Calculated properties

formula	space group	system	functional	result
In2GaAs3	I-4m2	-	HSE03	calculated Eg (direct) 0.436 eV
ordered Bi2S0.5Se2.5	C2/m	sheet, thickness of 2 layers	PBE+D3(BJ)	E_vac − E_CBM 5.08 eV
In2GeSiO7	Cm	neutral O vacancy (V_O) (site 4 of 5), 33-atom supercell, elemental reference states	MACE-MPA-0 (machine-learned potential)	ΔEf 5.17 eV
PdZn3	P-6m2	-	GGA-PBEsol	density of electronic states g(E) within roughly 0.4 eV on either side of the Fermi level 0.368 states/eV per atom